Calculated properties

We ran r²SCAN ΔSCF on r²SCAN+rVV10 geometries on an N atom (bonded to 2 C and Si, and to Si of the surface) of intact adsorbed trimethyl(pyrrolidino)silane on dried amorphous SiO2 surface with strained, exposed Si and a free OH density of 1.4 nm⁻² (at a coverage of 0.69/nm²) (remark: not checked against measurements; one small patch, and a learned potential made the glass; the surface is metastable, as it has a lower form) and found that its core-level N 1s binding-energy shift (relative to N bonded to 2 C and Si in gaseous SiMe3(NC4H8)) is 2.56 eV, its initial-state part of the N 1s shift (relative to N bonded to 2 C and Si in gaseous SiMe3(NC4H8)) is 3.61 eV and its final-state (screening) part of the N 1s shift (relative to N bonded to 2 C and Si in gaseous SiMe3(NC4H8)) is -1.05 eV.
We ran ωB97M-V/C-PCM//B3LYP-D4 on Ge–Si bond cleavage in Ge(SiH3)2(OH)-SiH3 (a cluster model of SiGe) by F⁻ in aqueous solution (3 additional explicit water molecules, 1 M etchant, associative mechanism) (remark: this method missed its lab check; the change with temperature is unreliable; ωB97M-V's barriers for Ge and SiGe are far above those from measured etch rates) and found that its log10(k_Eyring/s⁻¹) per bond at 80 °C with 1 mol/L etchant is -8.8.